Relaxed structures from a DFT study of Ta on Ge's site in Ge4Se3S (P-1)

They can include metastable forms and reference structures, such as a clean host or a free molecule. Learned potentials proposed many of the starting structures, and made any amorphous part.

A periodic cell (Ge31S8Se24Ta, charge +2, atomic moments summing to 0.7 μB), relaxed in r2SCAN+rVV10 with forces of up to 0.20 eV/Å left:
64
Lattice="-11.7588 0.0165 -0.0215 3.5389 -2.9523 -10.8487 -3.7098 -11.5476 0.0072" pbc="T T T"
Ge -3.539 -10.52 -9.568
Ge -5.897 -13.415 -9.479
Ge -1.086 -7.745 -9.482
Ge -6.982 -7.604 -9.526
Ge -11.748 -13.424 -9.374
Ge -9.335 -10.582 -9.382
Ge 1.377 -4.87 -9.387
Ge -4.51 -4.76 -9.373
Se -6.035 -10.896 -9.224
Se -9.471 -8.045 -9.208
Se -3.603 -8.009 -9.241
Se -1.133 -5.203 -9.203
Se -7.046 -5.063 -9.172
Se -2.455 -13.854 -9.089
Se -8.372 -13.792 -9.054
Se -0.113 -10.948 -9.026
S -3.152 -10.847 -7.15
S -8.879 -10.857 -7.007
Se -6.551 -7.944 -7.02
S -9.979 -5.212 -7.045
S -4.037 -5.145 -7.029
Se -0.689 -8.105 -6.925
Se -1.63 -2.236 -6.947
Se -7.658 -2.215 -6.795
Ge -2.923 -13.171 -6.731
Ge -6.48 -10.477 -6.708
Ge -9.892 -7.633 -6.687
Ge -4.02 -7.555 -6.719
Ge -7.614 -4.83 -6.673
Ge -1.635 -4.827 -6.716
Ge -0.839 -10.599 -6.641
Ge -8.807 -13.215 -6.529
Ta -9.082 -1.256 -4.576
Ge -5.451 -4.007 -4.154
Ge -2.993 -1.282 -4.249
Ge -10.231 -9.655 -4.134
Ge -4.318 -9.743 -4.101
Ge -7.905 -6.953 -4.144
Ge -2.053 -6.94 -4.115
Ge 0.262 -4.06 -4.142
Se -10.303 -12.224 -3.975
Se -3.993 -12.317 -3.91
S -9.126 -3.531 -3.948
S -7.851 -9.35 -3.802
S -1.961 -9.318 -3.78
Se -11.3 -6.534 -3.823
Se -5.392 -6.536 -3.833
S -3.057 -3.646 -3.797
Se -9.301 -0.72 -1.999
Se -3.501 -0.739 -1.758
Se -8.394 -6.413 -1.661
Se -11.866 -3.603 -1.65
Se -6.019 -3.583 -1.689
Se -10.745 -9.354 -1.63
Se -4.87 -9.417 -1.611
Se -2.492 -6.507 -1.61
Ge -8.53 -3.884 -1.507
Ge -13.226 -9.754 -1.449
Ge -7.387 -9.762 -1.448
Ge -2.626 -3.951 -1.398
Ge -6.044 -1.07 -1.434
Ge -0.032 -1.106 -1.379
Ge -4.986 -6.876 -1.333
Ge -10.881 -6.822 -1.312

A periodic cell (Ge31S8Se24Ta, charge +3), relaxed in HSE06:
64
Lattice="-11.7588 0.0165 -0.0215 3.5389 -2.9523 -10.8487 -3.7098 -11.5476 0.0072" pbc="T T T"
Ge -3.606 -10.548 -9.644
Ge -5.969 -13.37 -9.473
Ge -1.07 -7.674 -9.532
Ge -7.017 -7.561 -9.467
Ge -11.747 -13.367 -9.419
Ge -9.355 -10.546 -9.392
Ge 1.342 -4.827 -9.407
Se -3.608 -8.008 -9.253
Ge -4.549 -4.694 -9.304
Se -6.095 -10.855 -9.206
Se -9.494 -8 -9.212
Se -1.174 -5.146 -9.202
Se -7.074 -5.024 -9.162
Se -2.455 -13.802 -9.131
Se -0.136 -10.888 -9.08
Se -8.412 -13.746 -8.959
S -3.167 -10.799 -7.217
S -10.035 -5.169 -7.079
S -8.936 -10.792 -7
Se -0.74 -8.026 -6.986
Se -6.618 -7.891 -6.978
S -4.067 -5.1 -6.977
Se -1.598 -2.22 -6.933
Ge -2.926 -13.095 -6.826
Se -7.723 -2.145 -6.816
Ge -0.851 -10.51 -6.712
Ge -6.542 -10.437 -6.693
Ge -9.95 -7.577 -6.708
Ge -7.693 -4.761 -6.684
Ge -1.635 -4.816 -6.71
Ge -4.121 -7.464 -6.588
Ge -8.913 -13.115 -6.423
Ta -9.196 -1.323 -4.581
Ge -2.939 -1.347 -4.413
Ge -5.427 -4.049 -4.172
Ge -4.273 -9.746 -4.08
Ge -10.321 -9.614 -4.129
Ge -7.957 -6.918 -4.135
Ge -2.086 -6.912 -4.061
Ge 0.052 -4.024 -4.078
S -9.22 -3.469 -4.063
Se -10.416 -12.232 -4.023
Se -3.832 -12.327 -3.943
Se -5.417 -6.577 -3.884
S -7.935 -9.312 -3.835
Se -11.339 -6.488 -3.811
S -3.021 -3.677 -3.831
S -1.954 -9.296 -3.748
Se -9.288 -0.728 -1.991
Se -3.526 -0.742 -1.91
Se -5.888 -3.628 -1.667
Se -10.778 -9.356 -1.625
Se -4.897 -9.436 -1.632
Se -8.378 -6.509 -1.593
Se -2.514 -6.466 -1.581
Se -11.83 -3.595 -1.615
Ge -7.423 -9.791 -1.502
Ge -6.028 -1.111 -1.491
Ge -13.256 -9.79 -1.443
Ge -5.001 -6.89 -1.374
Ge -2.634 -3.906 -1.39
Ge 0.015 -1.092 -1.383
Ge -10.89 -6.822 -1.295
Ge -8.21 -4.151 -0.699

A periodic cell (Ge31S8Se24Ta, charge +2, net moment 1 μB), relaxed in HSE06:
64
Lattice="-11.7588 0.0165 -0.0215 3.5389 -2.9523 -10.8487 -3.7098 -11.5476 0.0072" pbc="T T T"
Ge -3.581 -10.48 -9.593
Ge -5.942 -13.372 -9.46
Ge -1.104 -7.714 -9.484
Ge -6.987 -7.583 -9.513
Ge -11.735 -13.399 -9.37
Ge -9.344 -10.555 -9.379
Ge 1.382 -4.848 -9.383
Se -3.627 -7.969 -9.252
Ge -4.5 -4.714 -9.338
Se -6.071 -10.855 -9.202
Se -9.483 -8.011 -9.216
Se -1.131 -5.179 -9.193
Se -7.034 -5.038 -9.163
Se -2.437 -13.826 -9.086
Se -8.387 -13.755 -8.978
Se -0.122 -10.921 -9.038
S -3.155 -10.834 -7.181
S -9.986 -5.201 -7.054
S -8.915 -10.803 -6.999
Se -6.565 -7.911 -7.009
S -4.014 -5.146 -7.011
Se -0.698 -8.074 -6.937
Se -1.594 -2.228 -6.924
Ge -2.908 -13.142 -6.758
Se -7.697 -2.174 -6.78
Ge -0.849 -10.556 -6.675
Ge -6.525 -10.438 -6.691
Ge -9.897 -7.623 -6.708
Ge -4.022 -7.555 -6.725
Ge -7.638 -4.81 -6.674
Ge -1.61 -4.825 -6.702
Ge -8.87 -13.145 -6.438
Ta -12.855 -12.774 -4.593
Ge -2.889 -1.324 -4.358
Ge -7.913 -6.941 -4.159
Ge -5.368 -4.047 -4.221
Ge -4.277 -9.75 -4.099
Ge -10.271 -9.648 -4.133
Ge -2.053 -6.918 -4.098
Ge 0.273 -4.027 -4.115
Se -10.327 -12.218 -4.012
Se -3.888 -12.318 -3.909
Se -5.388 -6.568 -3.864
S -9.116 -3.494 -3.93
S -7.884 -9.328 -3.83
S -1.943 -9.317 -3.768
Se -11.308 -6.512 -3.821
S -2.985 -3.668 -3.831
Se -9.276 -0.7 -2.01
Se -3.479 -0.742 -1.853
Se -5.957 -3.595 -1.757
Se -8.377 -6.405 -1.672
Se -4.874 -9.422 -1.634
Se -10.745 -9.349 -1.628
Se -2.491 -6.49 -1.603
Se -11.831 -3.599 -1.634
Ge -7.389 -9.786 -1.496
Ge -8.464 -3.874 -1.51
Ge -5.994 -1.083 -1.506
Ge -13.227 -9.756 -1.45
Ge -4.988 -6.877 -1.363
Ge -2.607 -3.931 -1.411
Ge 0.023 -1.097 -1.362
Ge -10.867 -6.81 -1.321

A periodic cell (Ge31S8Se24Ta, net moment 3 μB), relaxed in HSE06:
64
Lattice="-11.7588 0.0165 -0.0215 3.5389 -2.9523 -10.8487 -3.7098 -11.5476 0.0072" pbc="T T T"
Ge -5.819 -13.451 -9.46
Ge -11.74 -13.44 -9.46
Ge -3.514 -10.522 -9.519
Ge -6.966 -7.656 -9.528
Ge -9.344 -10.604 -9.393
Ge -1.071 -7.742 -9.427
Ge -4.472 -4.809 -9.389
Ge 1.398 -4.837 -9.362
Se -8.318 -13.822 -9.152
Se -6.008 -10.921 -9.222
Se -9.469 -8.065 -9.204
Se -3.596 -8.004 -9.205
Se -7.004 -5.125 -9.194
Se -1.111 -5.209 -9.141
Se -2.43 -13.836 -9.019
Se -0.105 -10.977 -8.997
S -3.147 -10.853 -7.122
S -8.845 -10.925 -7.049
Se -6.54 -7.991 -7.025
S -9.935 -5.237 -7.044
S -4.035 -5.151 -7.035
Se -0.666 -8.15 -6.9
Se -7.527 -2.322 -6.942
Se -1.636 -2.223 -6.929
Ge -6.473 -10.526 -6.722
Ge -9.885 -7.654 -6.692
Ge -4.019 -7.562 -6.699
Ge -7.549 -4.901 -6.682
Ge -1.64 -4.787 -6.666
Ge -8.701 -13.321 -6.646
Ge -2.878 -13.171 -6.626
Ge -0.835 -10.675 -6.594
Ta -8.793 -1.305 -4.868
Ge -10.202 -9.731 -4.151
Ge -11.3 -3.984 -4.19
Ge -7.915 -6.917 -4.129
Ge -2.095 -6.875 -4.084
Ge -5.439 -3.934 -4.106
Ge -3.172 -1.106 -4.1
Se -10.113 -12.26 -3.982
Ge -4.452 -9.671 -4.047
S -8.926 -3.642 -3.988
Se -4.393 -12.217 -3.841
S -7.831 -9.313 -3.778
S -2.069 -9.256 -3.785
Se -11.321 -6.517 -3.847
Se -5.404 -6.485 -3.824
S -3.072 -3.528 -3.755
Se -9.402 -0.713 -2.293
Se -10.774 -9.392 -1.684
Se -8.392 -6.41 -1.656
Se -11.822 -3.571 -1.708
Se -6.015 -3.548 -1.662
Se -4.922 -9.331 -1.564
Se -2.507 -6.424 -1.593
Ge -8.551 -3.846 -1.583
Se -3.619 -0.655 -1.625
Ge -13.281 -9.851 -1.544
Ge -6.148 -1.016 -1.453
Ge -7.447 -9.673 -1.413
Ge -10.879 -6.854 -1.365
Ge -2.592 -3.881 -1.404
Ge -0.015 -1.053 -1.447
Ge -5.009 -6.796 -1.329

A periodic cell (Ge31S8Se24Ta, charge -1, net moment 2 μB), relaxed in HSE06:
64
Lattice="-11.7588 0.0165 -0.0215 3.5389 -2.9523 -10.8487 -3.7098 -11.5476 0.0072" pbc="T T T"
Ge -6.97 -7.675 -9.517
Ge -5.839 -13.46 -9.442
Ge -11.733 -13.425 -9.437
Ge -9.374 -10.609 -9.358
Ge -3.471 -10.53 -9.426
Ge -1.044 -7.643 -9.391
Ge -4.506 -4.817 -9.425
Se -8.376 -13.826 -9.253
Ge 1.352 -4.717 -9.346
Se -5.985 -10.902 -9.241
Se -9.466 -8.068 -9.195
Se -3.578 -7.994 -9.218
Se -7.032 -5.14 -9.224
Se -1.159 -5.087 -9.182
Se -2.423 -13.738 -8.931
Se -0.12 -10.986 -8.908
S -4.1 -5.136 -7.066
S -8.797 -10.971 -7.044
S -3.167 -10.789 -7.015
Se -6.533 -8.016 -7.028
S -9.943 -5.161 -7.045
Se -1.81 -2.19 -6.965
Se -0.684 -8.01 -6.928
Se -7.464 -2.359 -6.938
Ge -6.432 -10.56 -6.747
Ge -9.974 -7.575 -6.704
Ge -4.017 -7.543 -6.733
Ge -7.541 -4.907 -6.714
Ge -1.711 -4.699 -6.704
Ge -4.864 -1.847 -6.744
Ge -2.706 -13.071 -6.501
Ge -0.861 -10.836 -6.471
Ta -8.719 -1.35 -4.837
Ge -10.194 -9.732 -4.203
Ge 0.468 -3.989 -4.243
Ge -6.882 -12.652 -4.104
Ge -4.468 -9.653 -4.052
Ge -7.918 -6.918 -4.147
Ge -2.093 -6.874 -4.124
Ge -5.445 -3.921 -4.109
Se -10.066 -12.248 -3.963
S -8.914 -3.675 -3.991
Se -11.324 -6.52 -3.861
Se -4.4 -12.194 -3.836
S -7.819 -9.309 -3.781
S -2.08 -9.253 -3.801
Se -5.411 -6.465 -3.813
S -3.08 -3.523 -3.753
Se -9.38 -0.719 -2.293
Se -11.823 -3.568 -1.751
Se -10.788 -9.387 -1.724
Se -8.402 -6.411 -1.663
Se -6.029 -3.549 -1.663
Ge -13.286 -9.842 -1.56
Se -4.931 -9.322 -1.557
Se -2.509 -6.414 -1.608
Ge -8.563 -3.859 -1.571
Se -3.605 -0.631 -1.629
Ge -0.007 -1.06 -1.458
Ge -7.458 -9.649 -1.412
Ge -10.893 -6.855 -1.38
Ge -2.582 -3.877 -1.399
Ge -6.133 -1.009 -1.428
Ge -5.007 -6.785 -1.317

A periodic cell (Ge31S8Se24Ta, charge -2, net moment 1 μB), relaxed in HSE06:
64
Lattice="-11.7588 0.0165 -0.0215 3.5389 -2.9523 -10.8487 -3.7098 -11.5476 0.0072" pbc="T T T"
Ge -6.972 -7.702 -9.516
Ge -5.816 -13.491 -9.433
Ge -11.731 -13.424 -9.421
Ge -9.393 -10.622 -9.38
Ge -3.438 -10.549 -9.439
Ge -1.038 -7.633 -9.395
Ge -4.495 -4.829 -9.427
Ge 1.356 -4.677 -9.38
Se -8.359 -13.843 -9.254
Se -5.959 -10.926 -9.255
Se -9.469 -8.069 -9.211
Se -3.571 -8.001 -9.236
Se -7.027 -5.167 -9.23
Se -1.164 -5.072 -9.218
Se -2.409 -13.726 -8.929
Se -0.105 -11.002 -8.905
S -8.784 -11.001 -7.065
S -9.936 -5.16 -7.083
S -4.088 -5.159 -7.075
S -3.171 -10.798 -7.032
Se -6.521 -8.031 -7.031
Se -0.688 -7.963 -6.951
Se -1.787 -2.205 -6.975
Se -7.407 -2.381 -6.903
Ge -6.428 -10.583 -6.772
Ge -3.999 -7.564 -6.751
Ge -9.99 -7.564 -6.725
Ge -7.53 -4.915 -6.729
Ge -1.686 -4.702 -6.732
Ge -4.842 -1.874 -6.742
Ge -2.61 -13.022 -6.418
Ge -0.913 -10.915 -6.37
Ta -8.662 -1.392 -4.849
Ge 0.445 -3.982 -4.25
Ge -10.204 -9.739 -4.207
Ge -7.922 -6.922 -4.162
Ge -6.918 -12.627 -4.093
Ge -4.479 -9.656 -4.08
Ge -2.106 -6.858 -4.117
Ge -5.466 -3.907 -4.112
S -8.932 -3.714 -4.028
Se -10.046 -12.248 -3.944
Se -11.34 -6.516 -3.864
Se -4.442 -12.188 -3.834
S -7.823 -9.308 -3.775
S -2.094 -9.232 -3.797
Se -5.42 -6.458 -3.816
S -3.101 -3.501 -3.748
Se -9.374 -0.742 -2.325
Se -11.832 -3.552 -1.755
Se -10.784 -9.386 -1.729
Se -8.417 -6.415 -1.677
Se -6.046 -3.528 -1.665
Ge -13.288 -9.864 -1.573
Se -4.921 -9.315 -1.587
Se -2.519 -6.398 -1.605
Ge -8.579 -3.858 -1.614
Se -3.631 -0.626 -1.611
Ge -0.014 -1.035 -1.469
Ge -7.446 -9.64 -1.408
Ge -10.906 -6.856 -1.386
Ge -2.594 -3.855 -1.397
Ge -6.156 -0.985 -1.398
Ge -5.016 -6.787 -1.316

A periodic cell (Ge31S8Se24Ta, charge -3), relaxed in HSE06 with forces of up to 0.24 eV/Å left:
64
Lattice="-11.7588 0.0165 -0.0215 3.5389 -2.9523 -10.8487 -3.7098 -11.5476 0.0072" pbc="T T T"
Ge -5.813 -13.517 -9.452
Ge -6.953 -7.736 -9.504
Ge -11.704 -13.446 -9.353
Ge -9.386 -10.633 -9.365
Ge -3.418 -10.589 -9.388
Ge -1.033 -7.627 -9.388
Ge -4.471 -4.846 -9.439
Ge 1.36 -4.656 -9.373
Se -8.365 -13.859 -9.256
Se -5.957 -10.944 -9.271
Se -9.46 -8.075 -9.196
Se -3.567 -8.017 -9.233
Se -7.005 -5.195 -9.23
Se -1.159 -5.066 -9.227
Se -2.4 -13.714 -8.894
Se -0.094 -11.018 -8.861
S -8.777 -11.005 -7.062
S -4.074 -5.182 -7.084
S -9.929 -5.136 -7.078
S -3.156 -10.788 -7.014
Se -6.5 -8.085 -7.023
Se -1.808 -2.229 -6.991
Se -0.692 -7.924 -6.949
Ge -6.397 -10.64 -6.789
Ge -3.984 -7.593 -6.754
Se -7.432 -2.402 -6.835
Ge -10.001 -7.536 -6.725
Ge -7.512 -4.943 -6.743
Ge -1.671 -4.718 -6.737
Ge -4.848 -1.876 -6.747
Ge -2.597 -13.035 -6.378
Ge -12.596 -10.951 -6.34
Ta -8.665 -1.384 -4.816
Ge 0.482 -3.952 -4.266
Ge -10.229 -9.742 -4.235
Ge -7.926 -6.891 -4.218
Ge -6.946 -12.612 -4.123
Ge -4.495 -9.631 -4.066
Ge -2.127 -6.831 -4.097
Ge -5.485 -3.875 -4.096
S -8.896 -3.727 -4.019
Se -10.049 -12.242 -3.95
Se -11.361 -6.503 -3.862
Se -4.463 -12.162 -3.827
S -7.837 -9.287 -3.795
S -2.119 -9.199 -3.773
Se -5.43 -6.431 -3.823
S -3.112 -3.483 -3.742
Se -9.379 -0.734 -2.337
Se -11.836 -3.53 -1.768
Se -10.805 -9.38 -1.744
Se -8.43 -6.404 -1.691
Ge -13.304 -9.86 -1.561
Se -4.958 -9.288 -1.58
Se -2.547 -6.366 -1.59
Ge -8.596 -3.866 -1.591
Se -6.059 -3.51 -1.646
Se -3.644 -0.599 -1.623
Ge -0.016 -1.019 -1.463
Ge -7.482 -9.612 -1.426
Ge -10.909 -6.847 -1.381
Ge -2.597 -3.821 -1.396
Ge -6.159 -0.952 -1.384
Ge -5.051 -6.758 -1.322

A periodic cell (Ge31S8Se24Ta, charge +1), relaxed in HSE06:
64
Lattice="-11.7588 0.0165 -0.0215 3.5389 -2.9523 -10.8487 -3.7098 -11.5476 0.0072" pbc="T T T"
Ge -3.57 -10.476 -9.565
Ge -1.105 -7.7 -9.47
Ge -6.99 -7.602 -9.515
Ge -11.76 -13.389 -9.385
Ge -5.913 -13.391 -9.434
Ge -9.368 -10.563 -9.37
Ge 1.374 -4.811 -9.37
Ge -4.502 -4.734 -9.355
Se -3.634 -7.957 -9.263
Se -6.068 -10.869 -9.213
Se -9.492 -8.017 -9.212
Se -1.137 -5.161 -9.189
Se -7.035 -5.062 -9.165
Se -8.382 -13.762 -9.037
Se -2.446 -13.802 -9.033
Se -0.137 -10.926 -8.996
S -3.186 -10.808 -7.167
S -8.893 -10.837 -7.002
Se -6.558 -7.932 -7.011
S -9.991 -5.199 -7.042
S -4.026 -5.143 -7.023
Se -0.715 -8.072 -6.935
Se -1.597 -2.216 -6.903
Se -7.671 -2.195 -6.797
Ge -2.855 -13.126 -6.656
Ge -6.501 -10.464 -6.704
Ge -9.93 -7.626 -6.703
Ge -4.016 -7.554 -6.737
Ge -7.639 -4.815 -6.667
Ge -1.622 -4.804 -6.694
Ge -0.89 -10.599 -6.603
Ge -8.818 -13.194 -6.496
Ta -9.102 -1.265 -4.645
Ge -2.907 -1.318 -4.32
Ge -10.246 -9.741 -4.165
Ge -7.916 -6.955 -4.152
Ge 0.364 -4.054 -4.165
Ge -5.386 -4.033 -4.181
Ge -4.304 -9.771 -4.108
Ge -2.057 -6.936 -4.108
Se -10.265 -12.285 -4.023
Se -3.92 -12.322 -3.92
Se -5.394 -6.563 -3.856
S -9.092 -3.523 -3.914
S -7.864 -9.341 -3.826
S -1.972 -9.329 -3.777
Se -11.313 -6.565 -3.842
S -2.999 -3.666 -3.815
Se -9.264 -0.699 -2.048
Se -3.481 -0.743 -1.81
Se -10.748 -9.385 -1.657
Se -8.385 -6.429 -1.67
Se -11.818 -3.621 -1.667
Se -5.96 -3.613 -1.728
Se -4.884 -9.429 -1.631
Se -2.491 -6.499 -1.606
Ge -13.232 -9.78 -1.462
Ge -7.4 -9.784 -1.485
Ge -8.483 -3.89 -1.518
Ge -6.004 -1.094 -1.512
Ge -10.874 -6.852 -1.352
Ge -4.987 -6.887 -1.357
Ge -2.586 -3.944 -1.407
Ge 0.046 -1.12 -1.384

A periodic cell (Ge31S8Se24Ta, charge +1, net moment 2 μB), relaxed in HSE06:
64
Lattice="-11.7588 0.0165 -0.0215 3.5389 -2.9523 -10.8487 -3.7098 -11.5476 0.0072" pbc="T T T"
Ge -3.569 -10.485 -9.587
Ge -5.923 -13.402 -9.472
Ge -1.102 -7.72 -9.472
Ge -6.984 -7.6 -9.523
Ge -11.737 -13.395 -9.37
Ge -9.367 -10.568 -9.375
Ge 1.389 -4.855 -9.378
Ge -4.504 -4.754 -9.366
Se -6.061 -10.883 -9.221
Se -9.487 -8.026 -9.198
Se -3.626 -7.975 -9.245
Se -1.122 -5.187 -9.18
Se -7.031 -5.069 -9.154
Se -2.446 -13.83 -9.098
Se -8.385 -13.786 -9.046
Se -0.132 -10.93 -8.975
S -3.182 -10.835 -7.183
S -8.891 -10.842 -7.015
Se -6.556 -7.956 -7.021
S -9.979 -5.194 -7.043
S -4.016 -5.143 -7.025
Se -0.711 -8.088 -6.924
Se -1.61 -2.23 -6.937
Ge -2.914 -13.155 -6.763
Se -7.669 -2.231 -6.813
Ge -6.497 -10.482 -6.706
Ge -9.916 -7.615 -6.693
Ge -4.025 -7.553 -6.723
Ge -1.616 -4.827 -6.687
Ge -0.882 -10.579 -6.587
Ge -7.619 -4.838 -6.629
Ge -8.833 -13.204 -6.51
Ta -12.799 -12.796 -4.683
Ge -2.907 -1.288 -4.293
Ge -10.25 -9.709 -4.152
Ge -5.403 -4.008 -4.16
Ge -4.308 -9.738 -4.093
Ge -7.917 -6.956 -4.143
Ge -2.064 -6.901 -4.079
Ge 0.398 -4.034 -4.121
Se -10.26 -12.261 -4.04
Se -3.949 -12.302 -3.903
Se -5.396 -6.541 -3.85
S -9.024 -3.593 -3.922
S -7.867 -9.352 -3.825
S -1.983 -9.286 -3.752
Se -11.31 -6.543 -3.829
S -3.008 -3.643 -3.804
Se -9.273 -0.711 -2.064
Se -3.483 -0.725 -1.814
Se -10.748 -9.387 -1.655
Se -8.38 -6.43 -1.664
Se -5.982 -3.598 -1.711
Se -4.881 -9.406 -1.623
Se -2.5 -6.463 -1.588
Se -11.82 -3.609 -1.647
Ge -13.235 -9.797 -1.454
Ge -7.397 -9.767 -1.481
Ge -8.527 -3.881 -1.536
Ge -6.023 -1.083 -1.529
Ge -4.996 -6.867 -1.355
Ge -2.6 -3.915 -1.404
Ge 0.055 -1.106 -1.38
Ge -10.867 -6.855 -1.343

A periodic cell (Ge31S8Se24Ta, charge -3, net moment 2 μB), relaxed in HSE06 with forces of up to 0.10 eV/Å left:
64
Lattice="-11.7588 0.0165 -0.0215 3.5389 -2.9523 -10.8487 -3.7098 -11.5476 0.0072" pbc="T T T"
Ge -6.975 -7.705 -9.512
Ge -5.832 -13.491 -9.444
Ge -11.743 -13.417 -9.438
Ge -9.4 -10.639 -9.368
Ge -3.42 -10.545 -9.406
Ge -1.043 -7.61 -9.409
Ge -4.511 -4.822 -9.445
Ge 1.35 -4.668 -9.423
Se -8.378 -13.837 -9.28
Se -5.948 -10.922 -9.255
Se -9.473 -8.074 -9.208
Se -3.571 -7.995 -9.241
Se -7.041 -5.173 -9.248
Se -1.174 -5.042 -9.232
Se -2.418 -13.735 -8.966
Se -0.109 -10.998 -8.907
S -8.771 -11.022 -7.053
S -4.099 -5.162 -7.08
S -9.941 -5.141 -7.096
S -3.193 -10.773 -7
Se -6.514 -8.031 -7.024
Se -0.701 -7.94 -6.969
Se -1.879 -2.19 -6.974
Se -7.407 -2.39 -6.904
Ge -6.418 -10.591 -6.769
Ge -3.989 -7.576 -6.747
Ge -10.007 -7.537 -6.729
Ge -7.543 -4.916 -6.738
Ge -1.712 -4.687 -6.738
Ge -4.796 -1.898 -6.736
Ge -2.663 -13.055 -6.364
Ge -0.955 -10.941 -6.336
Ta -8.641 -1.397 -4.841
Ge -11.271 -3.931 -4.261
Ge -10.195 -9.767 -4.207
Ge -6.932 -12.615 -4.084
Ge -4.481 -9.638 -4.089
Ge -7.919 -6.924 -4.149
Ge -2.108 -6.84 -4.117
Ge -5.464 -3.886 -4.136
S -8.913 -3.706 -3.977
Se -10.023 -12.269 -3.899
Se -11.341 -6.508 -3.867
Se -4.444 -12.175 -3.84
S -7.815 -9.312 -3.75
S -2.099 -9.213 -3.796
Se -5.417 -6.448 -3.816
S -3.1 -3.492 -3.75
Se -9.362 -0.739 -2.31
Se -10.791 -9.391 -1.729
Se -8.413 -6.436 -1.656
Se -11.829 -3.536 -1.743
Se -6.028 -3.537 -1.666
Ge -13.296 -9.866 -1.558
Se -4.912 -9.305 -1.584
Se -2.517 -6.384 -1.6
Ge -8.554 -3.873 -1.562
Se -3.602 -0.625 -1.587
Ge -0.011 -1.015 -1.47
Ge -7.427 -9.64 -1.371
Ge -10.907 -6.863 -1.386
Ge -2.593 -3.844 -1.388
Ge -6.132 -1.005 -1.353
Ge -5.013 -6.775 -1.308

A periodic cell (Ge31S8Se24Ta, charge -2, net moment 1 μB), relaxed in HSE06 with forces of up to 0.12 eV/Å left:
64
Lattice="-11.7588 0.0165 -0.0215 3.5389 -2.9523 -10.8487 -3.7098 -11.5476 0.0072" pbc="T T T"
Ge -5.869 -13.473 -9.457
Ge -6.975 -7.692 -9.517
Ge -11.752 -13.438 -9.449
Ge -3.461 -10.523 -9.397
Ge -1.047 -7.616 -9.402
Ge -4.527 -4.81 -9.437
Ge 1.348 -4.7 -9.384
Se -8.413 -13.821 -9.285
Ge -9.376 -10.621 -9.333
Se -5.978 -10.907 -9.239
Se -9.472 -8.069 -9.194
Se -3.579 -7.981 -9.228
Se -7.052 -5.161 -9.242
Se -1.171 -5.056 -9.203
Se -2.438 -13.748 -8.98
Se -0.12 -10.991 -8.904
S -4.119 -5.153 -7.073
S -9.947 -5.147 -7.062
S -8.789 -11.006 -7.027
S -3.19 -10.77 -6.996
Se -6.524 -8.012 -7.025
Se -0.684 -7.976 -6.954
Se -1.941 -2.174 -6.983
Se -7.452 -2.367 -6.944
Ge -6.432 -10.561 -6.753
Ge -4.006 -7.562 -6.737
Ge -9.986 -7.549 -6.705
Ge -7.552 -4.898 -6.728
Ge -1.748 -4.67 -6.727
Ge -4.811 -1.889 -6.744
Ge -0.908 -10.883 -6.475
Ge -2.749 -13.121 -6.442
Ta -8.677 -1.354 -4.836
Ge -11.228 -3.937 -4.265
Ge -10.186 -9.78 -4.2
Ge -6.9 -12.629 -4.092
Ge -4.469 -9.647 -4.072
Ge -7.92 -6.923 -4.134
Ge -2.083 -6.858 -4.133
Ge -5.454 -3.904 -4.127
S -8.878 -3.677 -3.952
Se -10.025 -12.285 -3.897
Se -4.4 -12.19 -3.857
Se -11.315 -6.514 -3.868
S -7.811 -9.314 -3.758
S -2.087 -9.236 -3.807
Se -5.41 -6.46 -3.822
S -3.09 -3.503 -3.757
Se -9.37 -0.714 -2.287
Se -11.809 -3.546 -1.751
Se -10.784 -9.394 -1.72
Se -6 -3.555 -1.659
Ge -13.284 -9.849 -1.559
Se -4.909 -9.305 -1.563
Se -8.401 -6.436 -1.645
Se -2.508 -6.403 -1.616
Se -3.568 -0.636 -1.6
Ge -8.528 -3.873 -1.547
Ge -0.006 -1.035 -1.471
Ge -7.427 -9.655 -1.383
Ge -10.897 -6.865 -1.388
Ge -2.572 -3.866 -1.403
Ge -6.099 -1.021 -1.373
Ge -5.008 -6.769 -1.324

A periodic cell (Ge31S8Se24Ta, net moment 1 μB), relaxed in HSE06:
64
Lattice="-11.7588 0.0165 -0.0215 3.5389 -2.9523 -10.8487 -3.7098 -11.5476 0.0072" pbc="T T T"
Ge -11.787 -13.404 -9.473
Ge -6.98 -7.649 -9.524
Ge -5.84 -13.444 -9.433
Ge -9.353 -10.598 -9.374
Ge -3.484 -10.522 -9.443
Ge -1.062 -7.663 -9.407
Ge -4.514 -4.796 -9.411
Ge 1.341 -4.732 -9.353
Se -8.369 -13.807 -9.239
Se -5.993 -10.889 -9.231
Se -9.471 -8.059 -9.208
Se -3.587 -7.99 -9.212
Se -7.048 -5.11 -9.222
Se -1.166 -5.113 -9.156
Se -0.119 -10.951 -8.961
Se -2.453 -13.755 -8.921
S -9.953 -5.196 -7.051
S -4.106 -5.123 -7.053
S -8.806 -10.96 -7.046
S -3.148 -10.808 -7.018
Se -6.55 -7.959 -7.024
Se -7.466 -2.283 -6.954
Se -0.673 -8.064 -6.918
Se -1.789 -2.157 -6.94
Ge -6.453 -10.515 -6.742
Ge -9.931 -7.611 -6.702
Ge -4.03 -7.526 -6.718
Ge -7.566 -4.87 -6.727
Ge -1.724 -4.68 -6.686
Ge -4.858 -1.827 -6.728
Ge -2.73 -13.083 -6.48
Ge -0.833 -10.72 -6.542
Ta -8.728 -1.408 -4.821
Ge -10.186 -9.727 -4.18
Ge 0.409 -4.012 -4.241
Ge -4.461 -9.672 -4.063
Ge -7.907 -6.934 -4.127
Ge -2.084 -6.891 -4.129
Ge -5.426 -3.949 -4.13
Ge -3.175 -1.119 -4.107
S -8.965 -3.645 -3.995
Se -10.1 -12.249 -3.948
Se -4.401 -12.211 -3.851
Se -11.317 -6.527 -3.858
S -7.821 -9.321 -3.772
S -2.064 -9.279 -3.819
Se -5.396 -6.491 -3.814
S -3.066 -3.539 -3.761
Se -9.379 -0.722 -2.297
Se -10.77 -9.377 -1.706
Se -11.812 -3.569 -1.748
Se -5.997 -3.557 -1.672
Ge -13.267 -9.836 -1.569
Se -4.91 -9.333 -1.559
Se -8.39 -6.426 -1.65
Se -2.496 -6.446 -1.613
Ge -8.503 -3.88 -1.558
Se -3.605 -0.659 -1.623
Ge -0.022 -1.057 -1.469
Ge -7.437 -9.675 -1.402
Ge -10.891 -6.846 -1.37
Ge -2.571 -3.903 -1.405
Ge -6.127 -1.025 -1.41
Ge -4.994 -6.798 -1.313
